Simulation summary

orthorhombic yttrium fluoride, start: r²SCAN, carriers: electrons; G0W0@r²SCAN, with spin-orbit coupling where it matters, at 300 K; G0W0 electron density-of-states effective mass 0.80 m₀
InAlO3 (P63/mmc), start: r²SCAN, carriers: electrons; G0W0@r²SCAN, with spin-orbit coupling where it matters, at 300 K; G0W0 electron density-of-states effective mass 0.28 m₀
Al<sub>3</sub>SiCN<sub>3</sub> (Pm), start: r²SCAN, carriers: electrons; G0W0@r²SCAN, with spin-orbit coupling where it matters, at 300 K; G0W0 electron density-of-states effective mass 0.65 m₀
Sr<sub>3</sub>Zr<sub>2</sub>O<sub>7</sub> (I4/mmm), start: r²SCAN, carriers: electrons; G0W0@r²SCAN, with spin-orbit coupling where it matters, at 300 K; G0W0 electron density-of-states effective mass 1.01 m₀